Within DFT-LDA, Zr2CN [No. 166] is found to have a DOS within ~0.2 eV of E_F of 0.255 states/eV per atom and an average electron speed at the Fermi level of 8.118 10⁵ m/s.

β-manganese dioxide (pressure: 5 GPa) was studied in GGA-PBE (remark: doubtful), where its DOS within ~0.2 eV of E_F equals 0.094 states/eV per atom and its electron spin polarization in an energy window around E_F equals 63.32 %.

Within DFT-LDA, L21 AlFe2Mn (uniaxial [110] strain of +2.4%) (remark: not the ground state; doubtful) is found to have a DOS within ~0.2 eV of E_F of 0.657 states/eV per atom and an electron spin polarization in an energy window around E_F of 84.87 %.

Within r²SCAN, NiIn2O4 [I4/mmm] is found to have a DOS within ~0.2 eV of E_F of 0.099 states/eV per atom, an electron spin polarization in an energy window around E_F of 27.29 % and a maximum atom-resolved spin moment of 1.450 Bohr magnetons.

Within DFT-LDA, Sn2CuCo [No. 58] is found to have a DOS within ~0.2 eV of E_F of 0.613 states/eV per atom.

Within optB88-vdW, IrRuGeSi [No. 99] ((001) biaxial strain, ε = -1%) is found to have a DOS within ~0.2 eV of E_F of 0.471 states/eV per atom, an average electron speed at the Fermi level of 4.990 10⁵ m/s, a total energy per atom referenced to zero strain of 2.685 meV per atom and a direction-averaged in-plane stress σ_ip (positive for tension) of -3.331 GPa.

Within WC, NiPt2Co [No. 156] ((0001) biaxial strain, ε = +3%) is found to have a DOS within ~0.2 eV of E_F of 1.154 states/eV per atom, an average electron speed at the Fermi level of 3.031 10⁵ m/s, an electron spin polarization in an energy window around E_F of -62.66 % and a maximum atom-resolved spin moment of 1.989 Bohr magnetons.

Within GGA-PBEsol, ordered Ga0.25Al0.75Sb [No. 25] (pressure: 8 GPa) (remark: doubtful: the k-mesh, or the interpolation on it, may be too coarse) is found to have a DOS within ~0.2 eV of E_F of 0.461 states/eV per atom.

Within GGA-PBE, ordered Ta0.2Nb0.8C [No. 166] (pressure: 12 GPa) (remark: doubtful) is found to have a DOS within ~0.2 eV of E_F of 0.351 states/eV per atom.

Within DFT-LDA, GeNbCSn [No. 156] is found to have a DOS within ~0.2 eV of E_F of 0.672 states/eV per atom and an average electron speed at the Fermi level of 3.702 10⁵ m/s.

AlHfC2 [No. 123] was studied in GGA-PBE, where its DOS within ~0.2 eV of E_F equals 0.602 states/eV per atom and its average electron speed at the Fermi level equals 4.348 10⁵ m/s.

Within GGA-PBE, NiCo6Rh [No. 6] is found to have a DOS within ~0.2 eV of E_F of 1.152 states/eV per atom, an electron spin polarization in an energy window around E_F of -58.45 % and a maximum atom-resolved spin moment of 1.764 Bohr magnetons.

Within GGA-PBEsol, PtGe (platinum monogermanide) [No. 198] is found to have a DOS within ~0.2 eV of E_F of 0.313 states/eV per atom.

Within GGA-PBEsol, CdCo4O5 [Cm] (remark: doubtful) is found to have a DOS within ~0.2 eV of E_F of 0.870 states/eV per atom and an electron spin polarization in an energy window around E_F of -35.94 %.

WNbS2Se2 [No. 187] was studied in vdW-DF-cx, where its DOS within ~0.2 eV of E_F equals 0.475 states/eV per atom.

AlCuNiPt [No. 99] was studied in GGA-PBE, where its DOS within ~0.2 eV of E_F equals 0.492 states/eV per atom and its average electron speed at the Fermi level equals 4.494 10⁵ m/s.